amorphous In-Ga-Zn-O (In:Ga:Zn = 2:3:1), O atom (bonded to 1 In and 2 Ga; 3.18 Å from the defect) at an O vacancy (charge 0; the missing O was bonded to 3 In; nearest metals In at 1.4 Å, In at 2.1 Å, In at 2.2 Å, Ga at 3.1 Å and Zn at 3.3 Å); HSE06 on r2SCAN geometries (remark: such values missed their lab check; a learned potential made the glass); oxygen-17 quadrupolar coupling C_Q 6.20 MHz
Si2H6* → SiH3SiH2* + H* on Ni/Si-terminated NiSi(111) with 1.3 iPr-amd per nm², 1.54 nm² cell, iPr-amd: N,N'-diisopropylacetamidinate; harmonic transition-state theory on rev-vdW-DF2 (remark: this method missed its lab check on clean surfaces' barriers; an adsorbed state may be short-lived; the layer rearranges into a higher form than its reference, and a lower one may exist; the barrier may be far too high, as the top wasn't joined to the reactant; no saddle, as the path falls straight to the products); log₁₀ of the forward rate constant k_f (s⁻¹) at 200 °C 9.9; log₁₀ of the forward rate constant k_f (s⁻¹) at 300 °C 10.2; log₁₀ of the forward rate constant k_f (s⁻¹) at 400 °C 10.5
reaction Ru(C6H6)(chd)* → Ru(chd)* + C6H6* on Ru(10-15) precovered with 1.2 chd per nm², 1.69 nm² cell, chd: 1,3-cyclohexadiene; r2SCAN+rVV10//rev-vdW-DF2 (remark: the same calculation in rev-vdW-DF2 missed its lab check on clean surfaces' barriers; DFT didn't follow the whole path); E_TS relative to the gas-phase reactant -3.52 eV
iridium monosilicide (IrSi) (Pnma, #62), Na diffusing by the vacancy mechanism, on Si's site, paired with a vacancy of Si, axes b < a < c; PBEsol on r2SCAN geometries (remark: not checked against measurements; may not be converged with the cell's size; the host rearranges differently round the pair and the lone vacancy); binding energy of the solute–vacancy pair (positive values mean binding) 0.96 eV
hydroxyl-covered anatase TiO2(001) with a terminal OH density of 4.7 × 10¹⁴ cm⁻², surface O atom (bonded to 2 H and Ti; donating an H bond to Br, donating an H bond to O; 0.1 Å above the adsorbate-free surface's top heavy atom) beside reacted HBr (split into Br (with no bond to the surface) and H (on O)), coverage 0.78 per nm²; r2SCAN ΔSCF on r2SCAN+rVV10 geometries (remark: its lab check passed, but had no case like this; the real surface's full reconstruction is left out; other products may be lower); binding energy E_b of the oxygen 1s level with respect to the vacuum level of the surface without adsorbates (calibrated to one measured line) 537.48 eV; O 1s core-level shift with respect to the substrate line 1.83 eV; initial-state term of ΔE_B(O 1s) relative to the substrate line 0.48 eV; relaxation contribution to the O 1s chemical shift with respect to the substrate peak 1.35 eV
zinc-blende gallium(III) antimonide (F-43m, #216), Y substituting for Ga (Y_Ga), neutral, Y relaxed off the site, like an interstitial beside a vacancy, 1e20 defects/cm³, 300 K, relaxation-time approximation; PBEsol (partly with r2SCAN force constants) + T-matrix and Boltzmann transport (remark: the same calculation in r2SCAN missed its lab check; from a small supercell, whose images affect the defect strongly; the host's gap nearly or wholly closes in this functional); frequency up to which the spectral thermal conductivity integrates to 50% of κ_lat 0.65 THz; phonon mean free path at 50% cumulative thermal conductivity 550 nm
clean GaP(110), etch step HF(g) → F (on 1 Ga) + H (on 1 P) (HF splitting its H-F bond, starting over Ga and P), 1.25 nm² cell; transition-state theory on HSE06-D3(BJ)//r2SCAN+rVV10 (remark: not checked against measurements); log10 of the rate constant (s⁻¹) from the adsorbed state at 25 °C 10.1; log10 of the rate constant (s⁻¹) from the adsorbed state at 250 °C 11.1; log10 of the rate constant (s⁻¹) from the adsorbed state at 600 °C 11.7
hexagonal La2O3 (P-3m1), Si on La's site next to Si on La's site, charge 0, C1 but nearly Cs symmetry, local vibrational mode: the 3rd highest of 6; PBEsol at r2SCAN's lattice (remark: its lab check passed, but had no case like this); ν_harm 800 cm⁻¹
second transition state in the aqueous oxidation of the Si-H bond of Si(SiH3)(CH3)(OH)-H (a cluster model of silicon with carbon) by peracetic acid, 3 further explicit waters, etchant at 1 mol/L, multistep oxidation; at this point: 2 H transfers; ωB97M-V/SMD//B3LYP-D4; Si-H Wiberg bond order (bond to the leaving group) 0.86; IAO charge on the central Si atom 1.06 e; partial charge on the leaving hydrogen from intrinsic atomic orbital analysis -0.19 e
gaseous CrO2(OiPr)2, name: diisopropoxodioxochromium; binary-encounter-Bethe (BEB) theory on Hartree-Fock orbitals with an ωB97M-V threshold (remark: not checked against measurements; its ionization threshold is unsure); peak total electron-impact ionisation cross-section 22.5 Å²; electron energy at the peak of the ionisation cross section 89 eV
amorphous In-Ga mixed oxide with a molar In-to-Ga ratio of 1:2, O atom (neighbours Ga at 1.79 Å (which has 4 O), Ga at 1.91 Å (5 O), In at 2.11 Å (5 O), In at 2.51 Å (6 O); 2.61 Å from the defect) at interstitial H (charge -1; as H on metal; nearest metals Ga at 1.6 Å, In at 2.5 Å, Ga at 2.7 Å, Ga at 2.8 Å and In at 3.5 Å); r2SCAN ΔSCF (remark: not checked against measurements; a learned potential made the glass; usually not the lowest form at this charge; includes a lasting rearrangement of the glass; without the cell's charged background, about 0.2 eV higher per unit of positive charge); O 1s core-level shift (CLS) from the mean O binding energy in the pristine film 0.27 eV
N-modified Mo(100) (7.6 N nm⁻² added to the bare surface), recoil ejection of Mo from the surface, kick along the outward normal to the Mo atom, which has 9 Mo-Mo and 4 Mo-N bonds to the surface and lies 0.35 Å below the highest atom, 0.79 nm² cell at 0 K; r2SCAN molecular dynamics (remark: not checked against measurements); est. post-escape outward K.E. of Mo (recoil energy 7.991 eV) 0.43 eV; est. post-escape outward K.E. of Mo (recoil energy 10.84 eV) 3.45 eV
near-interfacial O_i defect in an a-ZrO2/a-Al2O3 stack, 2.7 Å into the amorphous Al2O3 from interface 1, bonded to 1 Al + 1 O at charge +2, bonded to 2 Al + 1 Zr at charge -2; TASK (remark: one site in one model; not converged with the cell's size; its depth differs with its charge; the same calculation in HSE06 missed its lab check); U_eff (q = 0) -0.39 eV; U_eff (q = -1) 1.03 eV
monoclinic HfO2(001) on amorphous SiO2, O atom (bonded to 2 Si at 1.62 to 1.65 Å with an angle of 119°; 5.2 Å from the defect's centre; 1.2 Å into the amorphous SiO2 from the interface) at an O vacancy (charge -2; 2.5 Å into the monoclinic HfO2 from the interface) in a stack; HSE06 ΔSCF (remark: atoms' shifts narrowly missed their lab check; one small model of the interface); defect-induced shift in the O 1s binding energy of the same atom -0.47 eV
*RuF2 → *RuF + *F on the Al/Ru-terminated RuAl(110) facet; harmonic transition-state theory on r2SCAN+rVV10//rev-vdW-DF2 (remark: the same calculation in rev-vdW-DF2 missed its lab check on barriers; the slab's lower magnetic state isn't used); log₁₀ of the forward rate constant k_f (s⁻¹) at 200 °C 6.7; log₁₀ of the forward rate constant k_f (s⁻¹) at 300 °C 7.9; log₁₀ of the forward rate constant k_f (s⁻¹) at 400 °C 8.8; log₁₀(k_−1/s⁻¹), reverse step, per site with θ = 1 for each reacting adsorbate, T = 300 °C 6.3
β-trisilicon tetranitride (P6_3/m, #176), Hf–O defect pair (Hf_Si–O_i), in its lowest form at each charge; DD-r2SCAN (remark: not checked against measurements); ε(2-/0) − E_v 2.80 eV; pressure dependence of the (0/-2) level above E_V, d(E_T − E_V)/dP 2 meV/GPa; pressure coefficient of E_C − ε(0/-2) 12 meV/GPa
interstitial N atom beneath the NiAl(100) surface with Al termination, the most weakly bound atom of an adsorbed layer of 4.5 N atoms/nm² (3 per cell), with the others left on the surface, most stable site 2.15 to 4.3 Å deep; rev-vdW-DF2; largest N-induced displacement of a host atom (all N atoms in the cell combined) 0.45 Å; N-induced host strain energy (supercell total for all N atoms) 1.33 eV
La+V co-substituted ZrO2 with the tetragonal P42/nmc structure (cation-site fractions: 9.38% La, 9.38% V), stress-free, one quasi-random Zr26La3V3O64 cell; r2SCAN+rVV10 (remark: the tetragonal cell is distorted, and is tetragonal only on average); effective coordination number around La 7.7; average length of bonds to La 2.425 Å; effective coordination number around Zr 6.4; average length of bonds to Zr 2.142 Å; effective coordination number around V 4.0; average length of bonds to V 1.750 Å
atomic I adsorbed on Si-terminated tetragonal WSi2(112) precovered with 14.5 Si per nm², 1.24 nm² cell; r2SCAN+rVV10//rev-vdW-DF2 (remark: the same calculation in rev-vdW-DF2 missed its lab check on clean surfaces; the search may have missed a lower arrangement of the layer); adsorption energy ΔE_ads (exothermic negative) -2.90 eV; change in adsorption energy relative to the clean surface (positive = weaker binding) -0.06 eV
α-In2Se3-type Ga2S2Se QL, atomic order S-Ga-Se-Ga-S (bottom first), uniform polarization reversal at fixed lattice, starting with the fourfold metal below and sixfold above, s is the path length over all atoms; r2SCAN+rVV10 (remark: not checked against measurements); z_X,mid − (z_M1 + z_M2)/2 at s = 0.31 Å 0.33 Å; z_X,mid − (z_M1 + z_M2)/2 at s = 0.54 Å 0.31 Å; z_X,mid − (z_M1 + z_M2)/2 at s = 0.82 Å 0.28 Å; z_X,mid − (z_M1 + z_M2)/2 at s = 1.1 Å 0.22 Å; z_X,mid − (z_M1 + z_M2)/2 at s = 1.4 Å 0.16 Å; z_X,mid − (z_M1 + z_M2)/2 at s = 1.61 Å 0.11 Å
(101) surface of α-cristobalite SiO2 bearing 2.4 trimethylsiloxy and 2.4 OH groups per square nanometer, N atom (in a molecule with no bond to the surface; bonded to 2 C and Sn; accepting an H bond from O) of intact adsorbed Sn(NMe2)4, coverage 0.61 per nm²; r2SCAN on r2SCAN+rVV10 geometries (remark: one of several forms of this termination; at best metastable, as a reacted form is lower); net Bader charge of the nitrogen atom in the ground state -1.25 e; final-state partial charge on N from Bader analysis, including the charge of the core hole -1.19 e; ΔN_Bader of the adsorbate (core-hole state minus ground state, overestimates charge transfer) 0.11
amorphous In-Ga-Zn oxide (In:Ga:Zn = 1:1:4), In atom (bonded to 5 O; to 6 O without the defect; 3.49 Å from the defect) at interstitial H (charge -1; as a hydroxyl; nearest metals Zn at 2.4 Å, Ga at 2.6 Å, Zn at 2.6 Å, Ga at 2.7 Å and Zn at 2.8 Å); DFT (r2SCAN) (remark: such values missed their lab check, which had only other elements; a learned potential made the glass; the structure isn't a minimum in HSE06; it may ionize in a larger cell; metals trap two of the electrons, and in HSE06 such forms are almost never as stable as charge +1; includes a lasting rearrangement of the glass); indium-115 quadrupolar coupling C_Q 386 MHz; η_Q 0.54
gaseous MoH((CH3)3CNH)((CH3)3CN)Cl2; ωB97X-D3(BJ); dipole moment 6.36 D
reaction Rh(C2H4)2(acac)* → Rh(C2H4)(acac)* + C2H4* on Rh(211) precovered with 11.2 B per nm², 1.78 nm² cell, acac: acetylacetonate; r2SCAN+rVV10//rev-vdW-DF2 (remark: the same calculation in rev-vdW-DF2 missed its lab check on clean surfaces' barriers; DFT didn't follow the whole path; the slab's lower magnetic state isn't used); activation barrier relative to the adsorbed reactant 0.32 eV; E_TS relative to the gas-phase reactant -2.97 eV